DFT results

| Compound | Space group | Case | Theory | Remark | Result |
|---|---|---|---|---|---|
| Al vacancy on Al-terminated A15 Mo3Al(110) | - | without reconstruction, thermodynamically most stable termination | RPBE | the same calculation in r2SCAN missed its lab check on pure metals' adatoms; uses lower magnetic states in which it wasn't relaxed; this ideal face wouldn't be stable in equilibrium | hopping barrier along [001] 1.94 eV; diffusion activation energy Q = E_f + E_m along [001], stoichiometric crystal at 300 °C 3.18 eV; migration energy barrier transverse to [001] 1.98 eV; ΔE_f + ΔE_m for diffusive transport perpendicular to [001], stoichiometric crystal at 300 °C 3.23 eV |
| CuAl2 | I4/mcm, No. 140 | manganese diffusion via vacancies, substituting for Al, as a complex with a vacant Al site | RPBE on r2SCAN geometries | not checked against measurements; an upper bound; activation energies built on it missed their lab check | migration energy in the (110) plane 0.85 eV; upper bound on the 3D migration barrier 1.34 eV; highest saddle-point energy for solute jumps, relative to the most stable solute–vacancy pair 0.80 eV |
| OsAl | Pm-3m, No. 221 | V_OsV_Al | RPBE | the same calculation in r2SCAN missed its lab check on diffusion in compounds; its lowest form is 2 × Os vacancy plus Os on Al's site; a lower path may exist; uses lower magnetic states in which it wasn't relaxed | diffusion energy barrier 2.59 eV; activation energy for diffusion (formation + migration), stoichiometric crystal at 300 °C 5.49 eV; E_m relative to the lowest metastable minimum on the path 2.21 eV; transition-state energy referenced to the unreconstructed defect 1.25 eV |
| Al3Li | Pm-3m, No. 221 | V_AlV_Li | RPBE | the same calculation in r2SCAN missed its lab check on diffusion in compounds; its lowest form is 2 × Li vacancy plus Li on Al's site | diffusion energy barrier 0.47 eV; activation energy for diffusion (formation + migration), stoichiometric crystal at 300 °C 1.86 eV; E_m relative to the lowest metastable minimum on the path 0.39 eV |
| Ta2AlC | P63/mmc, No. 194 | Co_i diffusion | HSE06 on r2SCAN geometries | not checked against measurements; a hybrid on so coarse a k-mesh is unreliable in a metal | migration energy in the (001) plane 0.38 eV |
| zinc-blende AlAs | F-43m, No. 216 | N_i diffusion, path: the lowest for long-range travel, charge -1 | HSE06 | not checked against measurements | diffusion energy barrier 1.71 eV; volume of migration, defined as +∂E_m/∂p -3.5 Å^3; rate of change of the diffusion barrier with equibiaxial tensile strain in the (001) plane, lowest value over orientations -56 meV/%; rate of change of the diffusion barrier with equibiaxial tensile strain in the (001) plane, highest value over orientations 64 meV/%; (∂E_m/∂ε)_min over orientations, uniaxial stress along [110], tension positive -50 meV/%; maximum strain derivative of the migration barrier over orientations, uniaxial stress along [110] (tensile strain positive) 61 meV/% |
| Hf vacancy at the Si-terminated HfSi(110) surface (FeB structure) | - | outermost atoms shifted to the lowest-energy configuration found without enlarging the as-cut cell | RPBE | the same calculation in r2SCAN missed its lab check on pure metals' adatoms; a lower path may exist; uses lower magnetic states in which it wasn't relaxed | hopping barrier along [001] 3.70 eV; diffusion activation energy Q = E_f + E_m along [001], stoichiometric crystal at 300 °C 4.10 eV; migration energy barrier transverse to [001] 3.63 eV; ΔE_f + ΔE_m for diffusive transport perpendicular to [001], stoichiometric crystal at 300 °C 4.03 eV |
| WSi2 | I4/mmm, No. 139 | copper diffusion via vacancies, substituting for W, as a complex with a vacant W site | r²SCAN | not checked against measurements; an upper bound; activation energies built on it missed their lab check | migration energy in the (001) plane 7.07 eV; upper bound on the 3D migration barrier 7.51 eV; highest saddle-point energy for solute jumps, relative to the most stable solute–vacancy pair 2.39 eV |
| diffusion of the Co self-interstitial along the Σ5 (310)[001] symmetric tilt grain boundary in fluorite CoSi2 | - | - | PBEsol | not checked against measurements | migration barrier E_m, [001] direction 2.24 eV; migration barrier E_m, [1-30] direction 2.24 eV; lowest activation energy for migration along the boundary minus that in the bulk -0.35 eV; migration barrier in the easiest direction minus the bulk's, plus the segregation energy -0.48 eV |
| Rh self-adatom on fcc Rh(111) | - | bulk-truncated surface, enlarged supercell with 150 sites | PBEsol | the same calculation in r2SCAN missed its lab check | migration energy E_m 0.21 eV |
| Zr4Al3 | P6/mmm, No. 191 | V_ZrV_Al | RPBE | the same calculation in r2SCAN missed its lab check on diffusion in compounds | E_m in the basal plane 1.47 eV; Q⊥c (formation plus migration), stoichiometric crystal at 300 °C 5.27 eV; in-plane (basal) migration barrier E_m (reference: lowest metastable intermediate on the path) 1.35 eV |
| 4H-SiC | - | Be_i diffusion, path: the lowest for long-range travel within one plane, charge +2 | r²SCAN | not checked against measurements | diffusion energy barrier 1.93 eV; volume of migration, defined as +∂E_m/∂p 2.6 Å^3; strain derivative of the migration barrier for biaxial strain in the (001) plane (tensile positive) -23 meV/%; (∂E_m/∂ε)_min over orientations, uniaxial stress along [100], tension positive -18 meV/%; maximum strain derivative of the migration barrier over orientations, uniaxial stress along [100] (tensile strain positive) -5 meV/% |
| TaSi2 | P6222, No. 180 | tungsten diffusion via vacancies, substituting for Ta, as a complex with a vacant Ta site | optB86b-vdW on r2SCAN geometries | not checked against measurements; a lower path may be missing; activation energies built on it missed their lab check | E_m (3D) 5.62 eV; highest saddle-point energy for solute jumps, relative to the most stable solute–vacancy pair 5.62 eV |
| TaC | Fm-3m, No. 225 | Mo_i diffusion | RPBE on r2SCAN geometries | not checked against measurements | E_m (3D) 0.52 eV; solution energy at the highest saddle point, relative to bulk Mo 10.91 eV |
| diffusion of the Mo self-interstitial along the coincidence interface of tetragonal MoSi2(110) with N-terminated WC-type TaN(0001) | - | matched at 4:9 surface cells, rotated by 0.1°, TaN strained by 2.8% and 2.5% | PBEsol | the same calculation in r2SCAN missed its lab check; an idealized interface; not relaxed in its magnetic state | migration barrier E_m, [-111] direction 2.43 eV; migration energy in the plane, orthogonal to [-111] 2.43 eV; lowest activation energy for migration along the boundary minus that in the bulk 1.20 eV; migration barrier in the easiest direction minus the bulk's, plus the segregation energy -7.57 eV |
| Si adatom on Ru/Si-terminated Pnma Ru2Si(010) | - | bulk-terminated surface | PBEsol | the same calculation in r2SCAN missed its lab check on pure metals' adatoms; this ideal face wouldn't be stable in equilibrium | hopping barrier along [100] 0.58 eV; migration energy barrier transverse to [100] 1.60 eV |
| fcc Au | - | O_i diffusion, path: the lowest for long-range travel | RPBE | - | diffusion energy barrier 0.51 eV |
| diffusion of the Ni vacancy along the Σ7 (321)[-111] symmetric tilt grain boundary in CsCl-type NiAl | - | - | r²SCAN | not checked against measurements | migration barrier E_m, [-111] direction 1.74 eV; migration barrier E_m, [1-45] direction 1.74 eV; lowest activation energy for migration along the boundary minus that in the bulk -1.05 eV; migration barrier in the easiest direction minus the bulk's, plus the segregation energy -1.14 eV |
| HfAl | Cmcm, No. 63 | hafnium interstitial | r²SCAN | this method missed its lab check on diffusion in compounds; its lowest form is Hf on Al's site plus Al interstitial | migration barrier along the a axis 1.66 eV; activation energy for diffusion along a (formation + migration), stoichiometric crystal at 300 °C 5.72 eV; transition-state energy for migration along the a axis, referenced to the unreconstructed defect 1.32 eV; migration barrier along c 1.38 eV; defect formation energy plus migration barrier along the c axis, stoichiometric crystal at 300 °C 5.44 eV; E_m (∥ c) from the lowest metastable minimum on the path 1.04 eV |
| wurtzite AlN | P63mc, No. 186 | Li_i diffusion, path: the lowest for long-range travel along one line, charge +1 | PBEsol | not checked against measurements | diffusion energy barrier 1.37 eV; volume of migration, defined as +∂E_m/∂p 1.7 Å^3; strain derivative of the migration barrier for biaxial strain in the (001) plane (tensile positive) -95 meV/%; dE_m/dε (uniaxial stress ∥ [100], tensile ε > 0) -33 meV/% |
| Al3Zr | Pm-3m | Al on Zr's site paired with one Zr vacancy | PBEsol | the same calculation in r2SCAN missed its lab check on diffusion in compounds | diffusion energy barrier 3.35 eV; activation energy for diffusion (formation + migration), stoichiometric crystal at 300 °C 5.77 eV; E_m relative to the lowest metastable minimum on the path 2.05 eV |
| Al adatom on Al-terminated fluorite PtAl2(111) | - | without reconstruction, thermodynamically most stable termination | PBEsol | the same calculation in r2SCAN missed its lab check on pure metals' adatoms | migration energy E_m 0.93 eV; diffusion activation energy Q = E_f + E_m, stoichiometric crystal at 300 °C 1.19 eV |
| TiAl3 | I4/mmm, No. 139 | lithium diffusion via vacancies, substituting for Al, as a complex with a vacant Al site | r²SCAN | not checked against measurements; an upper bound; activation energies built on it missed their lab check | migration energy in the (001) plane 1.41 eV; upper bound on the 3D migration barrier 1.73 eV; highest saddle-point energy for solute jumps, relative to the most stable solute–vacancy pair 0.98 eV |
| C | Fd-3m, No. 227 | Br_i diffusion, path: the lowest for long-range travel, charge +1 | HSE06 | - | diffusion energy barrier 5.57 eV |